formula & space group & system & theory & remark & result \\
\hline
N2H4(a) → NH2NH(a) + H(a) on the Ru(10-11) facet & - & - & harmonic transition-state theory on r²SCAN+rVV10//rev-vdW-DF2 & the same calculation in rev-vdW-DF2 missed its lab check on barriers & log10 of the forward rate constant in s⁻¹ (200 °C) 6.7; log10 of the forward rate constant in s⁻¹ (300 °C) 7.8; log10 of the forward rate constant in s⁻¹ (400 °C) 8.6; log10 of the backward rate constant in s⁻¹ (300 °C, per site at unit coverages) -1.6; log10 of the reaction probability per collision from the gas (300 °C) 0.0 \\
scission of surface-bound Al(CH₃)₂ into surface-bound Al(CH₃) and CH₃ on Rh(211) & - & - & harmonic transition-state theory on rev-vdW-DF2 & this method missed its lab check on barriers & log10 of the forward rate constant in s⁻¹ (200 °C) 12.5; log10 of the forward rate constant in s⁻¹ (300 °C) 12.6; log10 of the forward rate constant in s⁻¹ (400 °C) 12.6; log10 of the backward rate constant in s⁻¹ (300 °C, per site at unit coverages) 5.7 \\
protolytic elimination of HF from MoO₂F₂ + CH₃OH to form MoO₂(CH₃O)F in the gas phase & - & - & CCSD(T)//ωB97X-D3(BJ) & the same calculation in ωB97M-V missed its lab check on transition metals' reaction enthalpies & reaction enthalpy at 298 K -1.7 kJ/mol \\
tetragonal IrO₂ (iridium oxide) & P4₂/mnm & J ⟂ [10-1] within the (111) surface plane, single crystal, Fuchs-Sondheimer-type diffuse surfaces with p = 0 & r²SCAN + a Boltzmann size-effect model & not checked against measurements; its bulk resistivity comes from a calculation that missed its lab check & thin-film resistivity at 295 K (5 nm thick) 18.4 μΩ cm; thin-film resistivity at 295 K (10 nm thick) 13.4 μΩ cm; thin-film resistivity at 295 K (20 nm thick) 10.6 μΩ cm \\